Compound, Case, Functional, Remark, Result
the aqueous equilibrium [Mn(C3H4N2)(H2O)5]²⁺ ⇌ [Mn(C3H4N2)(OH)(H2O)4]⁺ + H⁺, "ligand, in any protonation state: imidazole", r²SCAN-D4/SMD//B3LYP-D4 with no outer waters and a literature proton hydration energy, the same calculation in ωB97M-V/SMD missed its lab check; the method's mean absolute error on like measurements is 4.0 log units, pKa at 25 °C 11.0
aqueous-phase conversion of [CaF(H2O)7]⁺ to [CaF(OH)(H2O)6] with release of H⁺, -, ωB97M-V/SMD//B3LYP-D4 with no outer waters and a literature proton hydration energy, this method missed its lab check; the method's mean absolute error on like measurements is 4.1 log units, pKa at 25 °C 16.0; standard Gibbs energy of reaction at 25 °C 91.5 kJ/mol
acid ionization [Ni(C6H6O7)(H2O)3](aq) ⇌ H⁺(aq) + [Ni(C6H5O7)(H2O)3]⁻(aq), "ligand, in any protonation state: citrate", r²SCAN-D4/SMD//B3LYP-D4 with 12 explicit outer waters, the same calculation in ωB97M-V/SMD missed its lab check; the method's mean absolute error on like measurements is 2.6 log units, pKa at 25 °C 2.0
aqueous-phase deprotonation step [GeF3(OH)(H2O)2] → [GeF3(OH)2]⁻ + H2O + H⁺, -, PBE0-D3(BJ)/SMD//B3LYP-D4 with 12 explicit outer waters, the same calculation in ωB97M-V/SMD missed its lab check; the method's mean absolute error on like measurements is 2.2 log units, pKa at 25 °C 3.3
acid–base equilibrium [Fe(C2H3N3)(H2O)5]³⁺ ⇌ H⁺ + [Fe(C2H3N3)(OH)(H2O)4]²⁺ in aqueous medium, "ligand, in any protonation state: 1,2,4-triazole", ωB97M-V/SMD//B3LYP-D4 with no outer waters and a literature proton hydration energy, this method missed its lab check; the method's mean absolute error on like measurements is 4.1 log units, pKa at 25 °C -8.3; standard Gibbs energy of reaction at 25 °C -47.6 kJ/mol
aqueous-phase deprotonation step [MoO2F2(H2O)2] → [MoO2F2(OH)]⁻ + H2O + H⁺, -, LC-ωPBE-D3(BJ)/SMD//B3LYP-D4 with no outer waters and a literature proton hydration energy, the same calculation in ωB97M-V/SMD missed its lab check; the method's mean absolute error on like measurements is 4.1 log units, pKa at 25 °C 1.9
aqueous-phase conversion of [V(OH)2(H2O)4]⁺ to [V(OH)3(H2O)3] with release of H⁺, -, ωB97M-V/SMD//B3LYP-D4 with 12 explicit outer waters, this method missed its lab check; the method's mean absolute error on like measurements is 1.6 log units, pKa at 25 °C 6.6; standard Gibbs energy of reaction at 25 °C 37.7 kJ/mol
acid ionization [NbOCl2(OH)(H2O)2](aq) ⇌ H⁺(aq) + [NbOCl2(OH)2(H2O)]⁻(aq), -, PBE0-D3(BJ)/SMD//B3LYP-D4 with no outer waters and a literature proton hydration energy, the same calculation in ωB97M-V/SMD missed its lab check; the method's mean absolute error on like measurements is 4.1 log units, pKa at 25 °C 2.3
acid–base equilibrium C7H5O3⁻ ⇌ H⁺ + C7H4O3²⁻ in aqueous medium, "ligand, in any protonation state: salicylate", r²SCAN-D4/SMD//B3LYP-D4 with no outer waters and a literature proton hydration energy, the same calculation in ωB97M-V/SMD missed its lab check; the method's mean absolute error on like measurements is 3.4 log units, pKa at 25 °C 22.1
proton dissociation step [Zn(C2H8N2)(H2O)4]^2+ <=> [Zn(C2H8N2)(OH)(H2O)3]^+ + H^+ in water, "ligand, in any protonation state: ethylenediamine", ωB97M-V/SMD//B3LYP-D4 with 12 explicit outer waters, this method missed its lab check; the method's mean absolute error on like measurements is 1.6 log units, pKa at 25 °C 9.9; standard Gibbs energy of reaction at 25 °C 56.7 kJ/mol
dissociation of aqueous CH6N⁺ into H⁺ and CH5N, "ligand, in any protonation state: methylamine", DLPNO-CCSD(T)/CBS//B3LYP-D4 plus ωB97M-V/SMD solvation with no outer waters and a literature proton hydration energy, the same calculation in ωB97M-V/SMD missed its lab check; the method's mean absolute error on like measurements is 3.2 log units, pKa at 25 °C 9.8
the aqueous equilibrium [MgCl(H2O)5]⁺ ⇌ [MgCl(OH)(H2O)4] + H⁺, -, ωB97M-V/SMD//B3LYP-D4 with no outer waters and a literature proton hydration energy, this method missed its lab check; the method's mean absolute error on like measurements is 4.1 log units, pKa at 25 °C 12.2; standard Gibbs energy of reaction at 25 °C 69.7 kJ/mol
the aqueous equilibrium [Zn(SO4)(H2O)5] ⇌ [Zn(SO4)(OH)(H2O)4]⁻ + H⁺, "ligand, in any protonation state: sulfate", PBE0-D3(BJ)/SMD//B3LYP-D4 with 12 explicit outer waters, the same calculation in ωB97M-V/SMD missed its lab check; the method's mean absolute error on like measurements is 2.2 log units, pKa at 25 °C 6.8
proton dissociation step [Pt(OH)2(H2O)4]^2+ <=> [Pt(OH)3(H2O)3]^+ + H^+ in water, -, ωB97M-V/SMD//B3LYP-D4 with 12 explicit outer waters plus a DLPNO-CCSD(T) correction found without them, the same calculation in ωB97M-V/SMD missed its lab check; the method's mean absolute error on like measurements is 1.9 log units, pKa at 25 °C -2.1
[Ge(H3SiO4)(OH)4]⁻ = [Ge(H2SiO4)(OH)4]²⁻ + H⁺ (aqueous), "ligand, in any protonation state: silicate", DLPNO-CCSD(T)/CBS//B3LYP-D4 plus ωB97M-V/SMD solvation with no outer waters and a literature proton hydration energy, the same calculation in ωB97M-V/SMD missed its lab check; the method's mean absolute error on like measurements is 4.4 log units, pKa at 25 °C 18.0
aqueous dissociation ([Zn(NH3)(H2O)5]^2+ = [Zn(NH3)(OH)(H2O)3]^+ + H2O + H^+), -, r²SCAN-D4/SMD//B3LYP-D4 with no outer waters and a literature proton hydration energy, the same calculation in ωB97M-V/SMD missed its lab check; the method's mean absolute error on like measurements is 4.0 log units, pKa at 25 °C 8.4